We ran RPBE on AlN (space group P6₃mc) (wurtzite structure, in uniaxial strain normal to (10-10), lateral lattice held) and found that its true stress at 1.2% elongation is 4.29 GPa, its true stress at 3% elongation is 10.4 GPa, its true stress at 6% elongation is 19.7 GPa, its true stress at 9% elongation is 27.7 GPa, its true stress at 12% elongation is 34.2 GPa and its true stress at 15% elongation is 38.6 GPa.